DFT results

* PbSnSe2 (P-1), neutral vacancy on the Se sublattice (next to 4 Pb and 2 Sn), 32-atom cell, from the pure elements: r²SCAN+SOC (remark: doubtful: it includes the strain energy of another functional's geometry) defect formation enthalpy ΔH_f 2.13 eV
* AgIn3P2Te2 (P-4m2), substitutional Sb on the In site (next to 2 P and 2 Te), 1 in 12: DFT (LDA) theoretical occupied-unoccupied gap 0.000 eV